Task: estimate the r2SCAN ΔSCF on HSE06 geometries result for a Si atom (bonded to 3 C at 1.90 to 1.96 Å and 1 Si at 2.52 Å; 2.2 Å from the defect's centre; 0.6 Å into the 4H-SiC from the interface) at an O vacancy with added H (charge -1; 0.8 Å into the amorphous SiO2 from the interface) in a stack of SiO$_{2}$ on (11$\bar{2}$0) 4H-SiC (remark: atoms' shifts narrowly missed their lab check; one small model of the interface; its carriers may lie in a trap of the stack's own; the passivant doesn't stay bonded at the defect; the frozen core made Si's shifts 12% too large in test molecules).
Answer: Si 2p core-level shift relative to the mean binding energy inside defect-free 4H-SiC -0.59 eV

Task: estimate the HSE06 ΔSCF result for a Si atom (bonded to 3 O at 1.67 to 1.70 Å and 1 Hf at 2.79 Å; 2.8 Å from the defect's centre; 0.9 Å into the amorphous SiO2 from the interface) at an O vacancy with added H (charge -1; 1.6 Å into the amorphous HfO2 from the interface) in a stack of amorphous SiO$_{2}$ capped with amorphous HfO$_{2}$ (remark: atoms' shifts narrowly missed their lab check; one small model of the interface; includes a wider rearrangement of the stack; atoms move off their sites; the frozen core made Si's shifts 12% too large in test molecules).
Answer: Si 2p binding energy shift relative to the average inside the defect-free amorphous SiO$_{2}$ -2.04 eV

Q: What does PBEsol ΔSCF on HSE06 geometries give for a Si atom (bonded to 1 O at 1.61 Å and 3 Si at 2.33 to 2.35 Å; bonded to the added O; 7.5 Å into the Si from the Si/SiO2 interface at the channel's upper face) at interstitial O (charge 0; 6.5 Å into the Si from the Si/SiO2 interface at the channel's upper face) in a stack of Si(001)/SiO$_{2}$/HfO$_{2}$ stack (remark: atoms' shifts narrowly missed their lab check; one small model of the interface; the frozen core made Si's shifts 12% too large in test molecules)?
A: The Si 2p core-level shift relative to the same atom in the defect-free structure is 0.49 eV, the Si 2p core-level shift in the initial-state approximation, with respect to the same atom in the absence of the defect is 0.20 eV and the final-state relaxation contribution to the Si 2p BE shift vs. the same atom with no defect is 0.29 eV.

Q: What does PBEsol ΔSCF on HSE06 geometries give for a Si atom (bonded to 1 S at 2.18 Å and 3 Si at 2.33 to 2.41 Å; bonded to the added S; 0.8 Å into the Si from the interface) at a Si dangling bond (backed by three Si, a model of the Pb1 centre) with added S (charge +1; at the interface) in a stack of SiO$_{2}$/Si(001) interface (remark: atoms' shifts narrowly missed their lab check; one small model of the interface; the frozen core made Si's shifts 12% too large in test molecules)?
A: The Si 2p core-level shift relative to the same atom in the defect-free structure is 0.55 eV, the Si 2p core-level shift in the initial-state approximation, with respect to the same atom in the absence of the defect is 0.80 eV and the final-state relaxation contribution to the Si 2p BE shift vs. the same atom with no defect is -0.25 eV.